| Formula | Symmetry | Functional | Result |
|---|---|---|---|
| Ga$_2$ZnS$_4$ | P$\bar{4}$2m | r²SCAN + SOC | hole-band spin splitting 0.00 meV; spin splitting of the conduction band 0.00 meV |
| CdBa$_2$P$_2$ | Cmc2$_1$ | r²SCAN+rVV10 | 11 component of the elastic stiffness tensor in Voigt notation 90.0 GPa; 12 component of the elastic stiffness tensor in Voigt notation 26.1 GPa; 13 component of the elastic stiffness tensor in Voigt notation 28.7 GPa; 22 component of the elastic stiffness tensor in Voigt notation 66.2 GPa; 23 component of the elastic stiffness tensor in Voigt notation 32.4 GPa; 33 component of the elastic stiffness tensor in Voigt notation 62.4 GPa |
| GaSr$_2$Ge | Amm2 | DFT-r2SCAN | electronic DOS at the Fermi energy 0.34 per eV per atom |
| CaCuAu3 | I4mm | DFT-r2SCAN | N_3d(E$_F$) of Ca in states/(eV·Ca atom) 0.41; N_3d(E$_F$) of Cu in states/(eV·Cu atom) 0.093; N_5d(E$_F$) of Au in states/(eV·Au atom) 0.094 |
| Li3Fe2RhO6 | C2/m | r²SCAN+U | average electron effective mass 15.00 m_0 |
| AuPdTlCl$_6$ | Cm | r²SCAN+rVV10 shifted to the HSE06 gap | refractive index for 589 nm light polarised at an angle of 42° to the a-axis 1.58; refractive index at 589 nm for light polarized along b 1.94; index of refraction at 589 nm for light polarized 44° from the c-axis 2.27 |
| alpha-NaNH$_2$ | - | r²SCAN shifted to the HSE06 gap | n (E ∥ a, λ = 589 nm) 1.55; refractive index at 589 nm for light polarized along b 1.62; RI at 589 nm (along c) 1.52 |
| AlNi$_4$La$_2$Ge$_3$ | P$\bar{4}$m2 | DFT-r2SCAN | average QTAIM atomic volume of La 20.5 Å^3; average QTAIM atomic volume of Ni 16.2 Å^3; average QTAIM atomic volume of Al 9.7 Å^3; average QTAIM atomic volume of Ge 18.5 Å^3 |
| GaScBa$_2$Te$_5$ | Cmc2$_1$ | r²SCAN+rVV10 shifted to the HSE06 gap | n (E ∥ a, λ = 589 nm) 3.37; refractive index at 589 nm for light polarized along b 3.10; RI at 589 nm (along c) 3.08 |
| Fe$_4$LuB | P6/mmm | DFT-r2SCAN | ε$_2$ at 0.5 eV excluding the intraband (Drude) term 62; ε$_2$ at 0.75 eV excluding the intraband (Drude) term 42; ε$_2$ at 1 eV excluding the intraband (Drude) term 41; ε$_2$ at 1.25 eV excluding the intraband (Drude) term 36; ε$_2$ at 1.5 eV excluding the intraband (Drude) term 28; ε$_2$ at 2 eV excluding the intraband (Drude) term 23 |
| Cu3Co4ZrO12 | Immm | r²SCAN+U | N_3d(E$_F$) of Cu in states/(eV·Cu atom) 0.12; N_3d(E$_F$) of Co in states/(eV·Co atom) 0.066; N_4d(E$_F$) of Zr in states/(eV·Zr atom) 0.013; N_2p(E$_F$) of O in states/(eV·O atom) 0.066 |
| Co2Fe3Cr(PO4)6 | R3 | r²SCAN+U shifted to the HSE06 gap | zero-frequency electronic refractive index 2.53; high-frequency dielectric constant ε$_∞$ 6.38; n(589 nm) 1.35; Δn (long-wavelength limit) 0.445; birefringence Δn at 589 nm 0.301; threshold energy for direct absorption of 1 per micrometer 0.89 eV |
| Ru$_2$Sr$_2$BP$_2$ | C2/m | DFT-r2SCAN | real relative permittivity (n² − k²) at 633 nm 7.3; ε″(633 nm) 10 |
| Ti$_6$CN | P$\bar{3}$1c | DFT-r2SCAN | average QTAIM atomic volume of Ti 14.3 Å^3; average QTAIM atomic volume of C 14.8 Å^3; average QTAIM atomic volume of N 12.1 Å^3 |
| Fe$_2$Mn$_3$Li$_5$O$_{10}$ | P$\bar{1}$ | r²SCAN+U | average electron effective mass 6.70 m_0 |
| Zn$_2$AgNb | P4/mmm | DFT-r2SCAN | maximum ρλ over the transport axes 18.9 ×10⁻¹⁶ Ω m² |